Computed values

SOF$_2$ (thionyl fluoride) (space group No. 4), scheme: MBD, parts: molecules
functional: HSE06 without dispersion (on r2SCAN+D3's structures)
lattice energy E$_{latt}$ at the HSE06 level with no dispersion term: 4.0 kJ mol⁻¹